orthorhombic GaAgO2 (space group No. 33) by hybrid DFT (HSE06) → onset of the high-absorption region (α ≥ 10/μm) 3.611 eV, reflectance at 589 nm 15.78 %, real part of the complex refractive index at 589 nm 2.292, extinction coefficient κ (λ = 589 nm) 0.220, real part of the complex refractive index at 193 nm 2.002, extinction coefficient κ (λ = 193 nm) 0.553
NiAs-type BaO, (11-20)-plane biaxial strain: -0.8% by revM06 → onset of the high-absorption region (α ≥ 10/μm) 6.255 eV, reflectance at 589 nm 9.760 %, real part of the complex refractive index at 589 nm 1.909, extinction coefficient κ (λ = 589 nm) 0.000, real part of the complex refractive index at 193 nm 2.355, extinction coefficient κ (λ = 193 nm) 0.162; vs measured: unstrained BaO (Fm-3m): refractive index = 1.98 (at 589 nm, made by fusion)